Calculated properties

At the DFT-HSE06 level, a Ti_Hf center in HfSiO4 [I4_1/amd, #141] (charge -2, spin 1, about Cs symmetry, nucleus: Si with 4 O at 1.60 to 1.63 Å, 3.53 Å from the atom with the most spin) shows an atomic spin population (Voronoi partitioning) of 0.005 electrons, a s-projected spin magnetization within the atom's PAW sphere of 0.001 electrons, an integrated p spin density inside the atomic PAW sphere of 0.002 electrons and a d-orbital spin population in the atom's PAW sphere of 0.001 electrons. At the RPBE//rev-vdW-DF2 level, adsorbed Al(C2H5)3 splitting into adsorbed Al(C2H5)2 and adsorbed C2H5 on the Al-terminated (110) facet of Al3Ta, precovered with 5.0 C2H5 nm⁻² (1.4 nm² surface supercell) (remark: it may split as it lands; the layer rearranges into a higher form than its reference, and a lower one may exist; no saddle, and the path may rise further; the reactant is unbound in this method, so this means little) shows a barrier along the proposed path, relative to the adsorbed reactant of 4.06 eV. According to rev-vdW-DF2 on r²SCAN+rVV10 geometries, the reaction Ge-Se + HCl → Ge-Cl + H-Se of one molecule with one Ge-Se bond in a-GeSe2 (typical-bond average, N = 3) (remark: barely checked against measurements; a learned potential made the glass; probably about 0.2 eV too low, to judge by coupled cluster on molecules) has a ΔE‡ (relative to the separated gas molecule and glass) of 0.82 eV and an activation energy relative to the molecule's lowest-energy state next to the bond of 0.73 eV. At the harmonic transition-state theory on optB88-vdW//rev-vdW-DF2 level, the reaction HfH(cyclo[CCHCHCHCH])CpCl* → Hf(cyclo[CCHCHCHCH])CpCl* + H* on Hf/N-terminated HfN(100) (remark: the same calculation in rev-vdW-DF2 missed its lab check on barriers) shows a log10 of the rate constant of the forward reaction in s⁻¹ at 200 °C of 5.5, a log10 of the rate constant of the forward reaction in s⁻¹ at 300 °C of 6.9, a log10 of the rate constant of the forward reaction in s⁻¹ at 400 °C of 7.9 and a log10 of the site-normalized backward rate constant in s⁻¹ at unit coverages, 300 °C of 9.9.